Simulation summary

BiSn3Te4 (space group R-3m, #166), Mössbauer hyperfine parameters of 119Sn by r2SCAN+rVV10 -> mean isomer shift δ with respect to CaSnO3 or SnO2 3.38 mm/s
KLaSi(CN2)4 (space group P21212, #18) by r2SCAN -> m_e* along b 1.9 m_e, effective mass of electrons along the crystallographic a axis 3.6 m_e
Na3Tb2ScTe6 (space group C2/m, #12) by r2SCAN+rVV10 shifted to the HSE06 gap -> RI (λ = 589 nm, ⊥ ab plane) 2.81, n_b(589 nm) 3.25, refractive index for 589 nm light polarised parallel to the a-axis 3.25
YCmO4 (space group R-3m, #166) by r2SCAN -> bare conduction-electron plasma energy E_p 1.81 eV, smallest eigenvalue of the unscreened plasma frequency tensor 1.29 eV, lowest volume plasmon energy E_p 13.95 eV, total solar absorptance of an opaque surface 70 %, visible transmittance T_vis at a film thickness of 10 nm 61 %, width of the hyperbolic frequency range 0.00 eV
Ti2PdIn (space group P21/m) by r2SCAN -> n(In 5p) per atom summed over filled states 2.6, band center ε_5p − E_F of occupied In states -2.67 eV
BaSi(AsO4)2 (space group C2/m, #12) by r2SCAN -> n(As 4p) per atom summed over filled states 1.2, DOS-weighted average of E − E_VBM over occupied As 4p states -5.03 eV, n(O 2p) per atom summed over filled states 5.1, DOS-weighted average of E − E_VBM over occupied O 2p states -2.62 eV
CsAgPaS3 (space group Cmcm) by r2SCAN+rVV10 -> absolute local spin moment on Pa including SOC 0.86 μB
CsHg2F8 (space group Immm, #71) by r2SCAN -> n(Cs 5p) per atom summed over filled states 6.0, band center ε_5p − E_F of occupied Cs states -5.36 eV, n(Hg 5d) per atom summed over filled states 9.3, band center ε_5d − E_F of occupied Hg states -6.47 eV, n(F 2p) per atom summed over filled states 5.6, band center ε_2p − E_F of occupied F states -3.00 eV
ScCo2As2 (space group P4/nmm, #129) by r2SCAN -> magnetic polarization J 0.11 T, spin polarization ratio at the Fermi level -10 %
InGaSn6 (space group P4/mmm, #123) by r2SCAN -> bare conduction-electron plasma energy E_p 9.09 eV, smallest eigenvalue of the unscreened plasma frequency tensor 8.97 eV, lowest volume plasmon energy E_p 13.03 eV, Q_LSP (−ε′/ε″) at 633 nm 1.3, total solar absorptance of an opaque surface 12 %, visible transmittance T_vis at a film thickness of 10 nm 10 %
Ca4Si3O9(OH)2 (space group Ama2, #40) by r2SCAN shifted to the HSE06 gap -> n(0) 1.63, ion-clamped dielectric constant 2.67, refractive index at a wavelength of 589 nm 1.65, birefringence in the long-wavelength limit 0.003, Δn(589 nm) 0.003, ν_d 68 [experiment: Ca4Si3O9(OH)2 (foshagite, P-1): refractive index = 1.598 (at 589 nm, greatest principal value)]
Ba3Mn2MoO9 (space group P-3m1, #164) by r2SCAN+U -> net magnetic moment μ 0.53 μB per atom